Formula & Symmetry & Case & Functional & Remark & Result \\
\hline
amorphous HfO$_2$ with 6.7 OH/nm² & - & reaction [C4H9S]* + HfCp(NMe2)3 → NMe2* + [C4H9S]Hf(C5H5)(NMe2)2 (HfCp(NMe2)3 = (cyclopentadienyl)tris(dimethylamido)hafnium) at a full inhibitor layer of butanethiol (bound by BuSH + OH* → C4H9S* + H2O; 3.3 per nm²), less one molecule per cell,, 1.19 nm² supercell & HSE06-D3(BJ)//r2SCAN+rVV10 & not checked against measurements; from a constrained structure, not a true saddle; one patch of a glass that a learned potential made; the constraint may raise the top; the products lie above the transition state & E$_{TS}$ relative to the separated reactants 0.47 eV \\
amorphous SiO2 with 4.1 OH per nm² & - & band of the bend of CH bonded to two C and Hf (mixed with the C-C stretch of CH bonded to two C and Hf; the 4th highest in wavenumber of 6 such; 2 modes per cell) at the reacting site after the step O-H* + O-Hf(C5H5)(NMe2)2* → (O)2Hf(C5H5)(NMe2)* + HNMe2 (earlier: HfCp(NMe2)3 binds at O-H and loses NMe2 as HNMe2), 1.5 nm² cell & rev-vdW-DF2 & such values missed their lab check in r2SCAN+rVV10; one small patch, and a learned potential made the glass; the product may have lower forms & intensity-weighted harmonic frequency ΣI_iω_i/ΣI_i 1007 cm-1 \\
C & Fd-3m & F on C's site, charge -1, 2 unpaired electrons & PBEsol & from a small supercell, whose images affect the defect strongly & F self-force constant along the softest principal axis 9.6 eV/Å²; F self-force constant in the principal direction of intermediate stiffness 9.6 eV/Å²; on-site force constant of F along the stiffest direction 41.6 eV/Å² \\
BH$_2$Br* → BHBr* + H* on Mo(110) & - & - & rev-vdW-DF2 & not checked against measurements & reaction energy E$_{rxn}$, non-interacting separate adsorbates -0.01 eV \\
lone Mn atom on a substrate-free pristine 1T-TiS$_2$ single layer & - & - & rev-vdW-DF2 on r2SCAN+rVV10 geometries & not checked against measurements & ΔE‡ for passage through the sheet, relative to the landing site 1.98 eV \\
reaction Cu(cyclo[CCH2CH2CHCHCH2CH2CH])* → Cu* + cyclo[CCH2CH2CHCHCH2CH2CH]* on Al-terminated θ-CuAl2(001) & - & - & rev-vdW-DF2 & this method puts whole depositions too far uphill; the surface itself rearranges & reaction energy E$_{rxn}$, non-interacting separate adsorbates -0.02 eV \\
reaction TiCpCl3(g) + 21/2 SiH2Cl2(g) → TiSi2(s) + CpH(g) + 7 SiHCl3(g) + 3/2 SiCl2(g) + 13/2 H2(g) & - & - & ωB97M(2) with measured sublimation enthalpies and rev-vdW-DF2's formation energy of the solid & the same calculation in ωB97M-V missed its lab check & enthalpy change of the reaction at 298 K 2.10 eV \\
α-aluminium oxide & R$\bar{3}$c & F substitutional on O (F$_\text{O}$), charge state -1 & r2SCAN & such values missed their lab check, which had only other elements & Al 2p XPS binding energy shift from the pristine host (initial-state approximation, one atom 4.6 Å away from the defect center) -0.50 eV \\
gaseous SbHF2 & - & name: difluorohydridoantimony & ωB97X-D3(BJ) & - & Sb Hirshfeld charge 0.58 e; H Hirshfeld charge -0.06 e; partial charge per F atom (Hirshfeld) -0.26 e \\
one Ni atom on free-standing monolayer InSe with one Se vacancy in the upper face & - & - & HSE06+rVV10 on r2SCAN+rVV10 geometries & the same calculation in r2SCAN+rVV10 missed its lab check & maximum binding energy over all sites, relative to the free atom (positive = bound) 4.10 eV; energy at the penetration transition state, referenced to the free atom -1.87 eV \\
interstitial Au in amorphous As$_2$Se$_3$ & - & q = +1, mean over supercells & DD-PBE0 on r2SCAN geometries & the same calculation in r2SCAN missed its lab check; a learned potential made the glass; the guest binds to a flaw of the glass in some cells & barrier for 10 Å migration out of its deepest site 0.85 eV \\
AsH3 adsorbed on bare anatase TiO2(101) & - & coverage 0.86 per nm², intact & r2SCAN+rVV10 & - & Bader charge on the adsorbate (net, positive for electron loss) 0.10 e; E$_{vac}$(after adsorption) − E$_{vac}$(before adsorption) -0.50 eV \\
single gas-phase pair of neutral O and Sr atoms & - & lowest electronic state found, relative to the separated-atom limit & scalar-relativistic PBE0 & not checked against measurements & interatomic potential energy U(r) at r = 0.15 Å 10075.8 eV; interatomic potential energy U(r) at r = 0.2 Å 5883.5 eV; interatomic potential energy U(r) at r = 0.25 Å 3776.1 eV; interatomic potential energy U(r) at r = 0.3 Å 2493.6 eV; interatomic potential energy U(r) at r = 0.35 Å 1700.1 eV; interatomic potential energy U(r) at r = 0.4 Å 1196.3 eV \\
clean W(110) surface & - & reaction SiH(NMe2)3 → SiH(NMe2)2* + NMe2* (SiH(NMe2)3 = tris(dimethylamino)silane) at a full inhibitor layer of (dimethylamino)trimethylsilane (bound by SiMe3(NMe2) → SiC5H14N* + ½ H2; 2.0 per nm²), 1.48 nm² supercell & rev-vdW-DF2//r2SCAN+rVV10 & not checked against measurements; an unconfirmed saddle; other bonds change too; the inhibitors move aside, over an unknown barrier & E$_{TS}$ relative to the separated reactants 0.97 eV; ΔE‡ (from the adsorbed state) 1.55 eV; transition-state energy difference between the inhibited and uninhibited surfaces (inhibited − uninhibited, each at its best site) 2.70 eV \\
bare Ru(0001) surface versus a methylated amorphous SiO$_2$ surface used to model SiOCH, with 2.8 Si-CH$_3$ and 1.4 OH per nm² & - & initial uptake of (2,4-dimethylpentadienyl)(ethylcyclopentadienyl)ruthenium after the inhibitor aniline (100 Pa; a full layer wherever it stays), under 10 Pa of precursor & transition-state theory on optB88-vdW//r2SCAN+rVV10 (no better than guessing on published processes) & r2SCAN+rVV10 missed its lab check on sticking probabilities; first steps on ideal surfaces, not a film's selectivity; one patch of a glass that a learned potential made; the slab may have a lower form; this approach missed its lab check on selectivity; uptake on Ru(0001) may be too high; uptake on SiOCH is rough & base-10 logarithm of the uptake rate on Ru(0001) relative to SiOCH at 250 °C 7.7; base-10 logarithm of the uptake rate on Ru(0001) relative to SiOCH at 350 °C 6.6 \\
chlorine impurity at a Σ13 (510)/[001] symmetric tilt grain boundary in face-centered cubic copper & - & substitutional (Cu replaced), solute loading 3.07 atoms per nm² & LAK + Landauer transport & the same calculation in r2SCAN missed its lab check on pure metals' clean boundaries; may not be converged & RA_doped − RA_clean 0.46 fΩ m²; AR 0.575 fΩ m²; average probability of electron reflection 39.3 %; area-normalized Landauer conductance 0.6839 ×10¹⁵ S/m² \\
gaseous PHF2 & - & name: difluorophosphine & r2SCAN-D4//ωB97X-D3(BJ) & not checked against measurements; the ion is at best metastable & EA_ad 0.21 eV; vertical detachment energy of the anion 2.68 eV \\
CHCHCHCC* + O* -> CCHCHCC* + OH* on Ru (10$\bar{1}$1) & - & - & r2SCAN+rVV10//rev-vdW-DF2 & the same calculation in rev-vdW-DF2 missed its lab check & activation energy relative to the separately adsorbed reactants 1.25 eV \\
gas-phase ion-pair formation e⁻ + Zn(OH)(dmap) → Zn(OH)⁻ + dmap⁺ (rearranged) + e⁻ & - & dmap: 1-dimethylamino-2-propoxo & B2GP-PLYP-D3(BJ)//ωB97X-D3(BJ) & not checked against measurements & thermochemical onset at 0 K 7.52 eV \\
bond scission in SiF$_3$* yielding SiF$_2$* + F* on hexagonal MoSi$_2$(10$\bar{1}$1) terminated by Si atoms & - & - & harmonic transition-state theory on RPBE//rev-vdW-DF2 & - & log10 k$_f$(200 °C) in s⁻¹ 11.2; log10 k$_f$(300 °C) in s⁻¹ 11.4; log10 k$_f$(400 °C) in s⁻¹ 11.5; log10 of the backward rate constant in site⁻¹ s⁻¹ at 300 °C and unit coverages 10.9 \\
antipolar orthorhombic (Pbca) Hf$_{0.5}$Zr$_{0.5}$O$_2$ doped with 6.25 cat.% Gd, charge-compensated by oxygen vacancies on 1.56% of the O sites & - & polar-phase (111) in-plane lattice, ε$_∥$ = +1%, this phase in its lowest-energy epitaxial orientation, single quasirandom Hf$_{15}$Zr$_{15}$Gd$_2$O$_{63}$ supercell & HSE06 on r2SCAN+rVV10 geometries & not checked against measurements; 4f levels left out & calculated band-gap energy (counting any defect levels) 5.10 eV \\
CH2CHCHCO adsorbed on Rh(111) & - & - & detailed balance with unit sticking on r2SCAN+rVV10//rev-vdW-DF2 & the same calculation in rev-vdW-DF2 missed its lab check on binding energies; the slab's lower magnetic state isn't used & log10 k$_{des}$ (s⁻¹) at 200 °C -17.1; log10 k$_{des}$ (s⁻¹) at 300 °C -10.7; log10 k$_{des}$ (s⁻¹) at 400 °C -6.3 \\
a free-standing (10-10) film of 6 cation layers cut from wurtzite (P63mc) GaN & - & 2×1 cell, with 5 H2O taken up on each face per 33 Å² cell & r2SCAN+rVV10 & the same calculation in HSE06 missed its lab check; some molecules are loosely bound and turn easily; sensitive to the arrangement of H; the k-mesh can miss a band edge & IE from the bulk valence band edge (two-face mean) 6.96 eV \\
reaction SiHOC(CH3)(CHC(CH3)(O))* → acac* + SiH* on Ni/Si-terminated NiSi(010) (axes b < a < c) & - & acac: acetylacetonate & r2SCAN+rVV10//rev-vdW-DF2 & not checked against measurements & reaction energy E$_{rxn}$, non-interacting separate adsorbates -0.78 eV \\